Computed values

- Pb3TiO6 (R3), (10-11) surface: band alignment in G0W0 (on r²SCAN's bands) ionisation energy by G0W0 at the most stable face 5.79 eV, electron affinity by G0W0 3.03 eV
- trigonal SbIO6(0001) surface (P312): band alignment in G0W0 (on r²SCAN's bands) ionisation energy by G0W0 at the most stable face 10.82 eV, electron affinity by G0W0 6.06 eV
- orthorhombic carborundum(010) surface (Pnnm): G0W0 from r²SCAN, with the vacuum from r²SCAN ionisation energy by G0W0 at the most stable face 6.69 eV, electron affinity by G0W0 3.07 eV; vs measured: SiC (4H, P63mc): electron affinity = 3.7 eV (approximate); SiC (cubic, F-43m): ionisation energy = 7 eV (photoemission threshold)
- monoclinic SnPbI4(100) surface (C2/m): band alignment in G0W0 (on r²SCAN's bands) ionisation energy by G0W0 at the most stable face 6.93 eV, electron affinity by G0W0 3.82 eV